CdBaP₂O₇ (P-1, #2), conduction-band electrons; r2SCAN with spin–orbit coupling; thermoelectric power (TEP) at 900 K with doping of 1e+18 per cubic centimetre: -570 μV K⁻¹; thermoelectric power (TEP) at 900 K with doping of 1e+19 per cubic centimetre: -373 μV K⁻¹; thermoelectric power (TEP) at 900 K with doping of 1e+20 per cubic centimetre: -188 μV K⁻¹; thermoelectric power (TEP) at 900 K with doping of 1e+21 per cubic centimetre: -55 μV K⁻¹
Rb₂S₂O₃·H₂O (C2/m, #12); r2SCAN meta-GGA (remark: has imaginary modes; without LO-TO splitting); highest phonon wavenumber at q = 0 (without LO–TO splitting): 3775 cm^-1
Sn₃Se₂S₂ (C2/m, #12), conduction-band electrons; r2SCAN with spin–orbit coupling (remark: The undoped crystal's own electrons and holes change the coefficient by 10 μV/K or more up to 10¹⁸ per cm³ at 600 K and up to 10¹⁹ at 900 K, and the second set's often at heavier doping and lower temperature too. Those values hang on the gap, and on giving electrons and holes the same relaxation time. r2SCAN usually makes a gap too narrow. HSE06 gives these bands a gap of 0.94 eV); thermoelectric power (TEP) at 900 K with doping of 1e+18 per cubic centimetre: -264 μV K⁻¹; thermoelectric power (TEP) at 900 K with doping of 1e+19 per cubic centimetre: -344 μV K⁻¹; thermoelectric power (TEP) at 900 K with doping of 1e+20 per cubic centimetre: -186 μV K⁻¹; thermoelectric power (TEP) at 900 K with doping of 1e+21 per cubic centimetre: -94 μV K⁻¹
Pd₂Ta (Immm, #71); r2SCAN meta-GGA; mean on-site force constant Φii of Ta: 170 N/m; mean on-site force constant Φii of Pd: 149 N/m
TbCsS₂ (R-3m, #166), conduction-band electrons; HSE06 hybrid DFT; peak τ-scaled power factor σS²/τ at room temperature: 11 ×10¹⁰ W/(m K² s); peak τ-scaled power factor σS²/τ at 600 K: 30 ×10¹⁰ W/(m K² s); peak τ-scaled power factor σS²/τ at 900 K: 55 ×10¹⁰ W/(m K² s)
MoScLaO₆ (P312, #149), conduction-band electrons; r2SCAN with spin–orbit coupling; thermoelectric power (TEP) at room temperature with doping of 1e+18 per cubic centimetre: -650 μV K⁻¹; thermoelectric power (TEP) at room temperature with doping of 1e+19 per cubic centimetre: -453 μV K⁻¹; thermoelectric power (TEP) at room temperature with doping of 1e+20 per cubic centimetre: -262 μV K⁻¹; thermoelectric power (TEP) at room temperature with doping of 1e+21 per cubic centimetre: -115 μV K⁻¹
AlInCu₂Te₄ (I-4, #82); r2SCAN with spin–orbit coupling (remark: The undoped crystal's own electrons and holes change the coefficient by 10 μV/K or more up to 10¹⁸ per cm³ at 900 K, and the second set's often at heavier doping and lower temperature too. Those values hang on the gap, and on giving electrons and holes the same relaxation time. r2SCAN usually makes a gap too narrow. HSE06 gives these bands a gap of 1.34 eV); intrinsic S at 600 K: -292 μV K⁻¹; intrinsic S at 900 K: -161 μV K⁻¹
AgDyTe₂ (P-42₁m, #113), free holes; r2SCAN with spin–orbit coupling (remark: The undoped crystal's own electrons and holes change the coefficient by 10 μV/K or more up to 10¹⁸ per cm³ at 900 K, and the second set's often at heavier doping and lower temperature too. Those values hang on the gap, and on giving electrons and holes the same relaxation time. r2SCAN usually makes a gap too narrow. In the DFT code and without spin-orbit coupling, HSE06 gives these bands a gap of 1.42 eV); thermoelectric power (TEP) at 600 K with doping of 1e+18 per cubic centimetre: 542 μV K⁻¹; thermoelectric power (TEP) at 600 K with doping of 1e+19 per cubic centimetre: 348 μV K⁻¹; thermoelectric power (TEP) at 600 K with doping of 1e+20 per cubic centimetre: 180 μV K⁻¹; thermoelectric power (TEP) at 600 K with doping of 1e+21 per cubic centimetre: 76 μV K⁻¹